Q: What does r2SCAN meta-GGA give for ThCr2Si2-type NdIr2Si2?
A: The volume is 17.1 Å³ per atom.